Calculated properties

Crystal & Space group & System & Method & Remark & Result \\
\hline
La8P3NS3 & R-3m & -2% biaxial strain in the (10-10) plane & DFT-PBEsol & - & lattice parameter c 19.66 Å; volumetric mass density 5.629 g/cm3; mean NN distance 2.773 Å; distance from sulfur to the closest atom in its first coordination shell 2.887 Å; longest center-to-vertex distance in the S coordination polyhedron 2.947 Å; relative change in the (10-10) interplanar spacing 1.976 % \\
Sn2Pt2S3Se5 & Pm & - & r2SCAN+rVV10 & doubtful: two programs disagree under rev-vdW-DF2 & lattice parameter c 11.48 Å \\
BaCa2Cu2Ga2 & R-3m & - & DFT-r2SCAN & doubtful: two programs disagree under PBEsol & lattice parameter c 33.73 Å \\
Sr2AgAuBi2 & P-4m2 & uniaxial [100] strain of +2% & DFT-r2SCAN & - & lattice parameter c 7.124 Å; volumetric mass density 8.105 g/cm3; mean NN distance 3.063 Å; distance from strontium to the closest atom in its first coordination shell 3.074 Å; longest center-to-vertex distance in the Sr coordination polyhedron 3.132 Å; mean transverse normal strain -0.628 % \\